Computed values

Within HSE06 on r²SCAN geometries, an O vacancy with one H 3.1 Å away (charge 0; as H on metal; the missing O was bonded to 1 In, 1 Ga and 1 Zn; the metals nearest to the vacant site are In at 1.7 Å, Zn at 2.2 Å, Zn at 3.2 Å, In at 3.4 Å and Ga at 3.4 Å) in low-density amorphous InGaZnO4 (4.75 g/cm³) (remark: not checked against measurements; a learned potential made the glass; this form is never the stable one in HSE06) is found to have a standard deviation of the full EPR spectrum due to In, Ga and H hyperfine splittings of 597.3 mT, a residual In, Ga and H hyperfine-induced ESR width without the dominant nucleus (SD of the full spectrum about its centre) of 12.0 mT and a spin PR (fraction of the ~170-atom supercell) of 0.021.
An O vacancy with one H 3.2 Å away (charge 0; as H on metal; the missing O was bonded to 2 Ga and 1 Zn; the metals nearest to the vacant site are Ga at 1.8 Å, In at 1.9 Å, Zn at 1.9 Å, Ga at 3.2 Å and Ga at 3.3 Å) in amorphous In-Ga-Zn oxide (In:Ga:Zn = 2:1:1) was studied in r2SCAN (remark: not checked against measurements; a learned potential made the glass; this form is never the stable one in HSE06), where its standard deviation of the full EPR spectrum due to In, Ga and H hyperfine splittings equals 99.9 mT, its residual In, Ga and H hyperfine-induced ESR width without the dominant nucleus (SD of the full spectrum about its centre) equals 67.3 mT and its spin PR (fraction of the ~170-atom supercell) equals 0.046.
Within LAK on r²SCAN geometries, an O vacancy holding one H (charge 0; with one electron trapped on metals) in gallium zinc oxide (amorphous, 5 Ga per 1 Zn) (remark: not checked against measurements; a learned potential made the glass; such forms are almost never the stable ones; some sites may ionize in a larger cell; some sites aren't minima in HSE06) is found to have a standard deviation of the full EPR spectrum due to In, Ga and H hyperfine coupling, averaged over 32 sites of 99.5 mT, a minimum standard deviation of the full EPR spectrum due to In, Ga and H hyperfine coupling among 32 sites of 43.5 mT, a standard deviation σ of the entire electron paramagnetic resonance spectrum due to indium, gallium and hydrogen hyperfine splittings, largest of 32 sites of 201.2 mT and a 1σ variation in the total rms hyperfine broadening of the ESR spectrum by In, Ga and H nuclei over 32 sites of 44.7 mT.